an O vacancy with added H near the interface of amorphous HfO2 on amorphous Al2O3, 1.9 Å into the amorphous HfO2 from interface 1
functional: hybrid DFT (HSE06)
remark: one site in one model; the passivant doesn't stay bonded at the defect; a nearby site is lower; a lower state of another sort isn't counted; includes a wider rearrangement of the stack; this method missed its lab check
(+3/+1) charge transition level above the VBM of amorphous HfO$_{2}$: 2.86 eV

ordered Hf$_{0.5}$Zr$_{0.5}$O$_{2}$ (Pc), Y$_\text{Zr}$–Sr$_\text{Hf}$ pair, polar orthorhombic, layer-by-layer Hf/Zr ordering on (001), defect charge -1
functional: DFT (r2SCAN)
remark: such values missed their lab check
initial-state ΔBE(O 1s) vs. defect-free crystal (single atom at r = 3.0 Å from defect center): -0.43 eV
initial-state ΔBE(O 1s) vs. defect-free crystal (single atom at r = 3.2 Å from defect center): -0.67 eV
initial-state ΔBE(O 1s) vs. defect-free crystal (single atom at r = 3.6 Å from defect center): -0.61 eV
initial-state ΔBE(O 1s) vs. defect-free crystal (single atom at r = 3.7 Å from defect center): 0.24 eV
initial-state ΔBE(O 1s) vs. defect-free crystal (single atom at r = 3.8 Å from defect center): -0.16 eV
initial-state ΔBE(O 1s) vs. defect-free crystal (single atom at r = 3.9 Å from defect center): -0.37 eV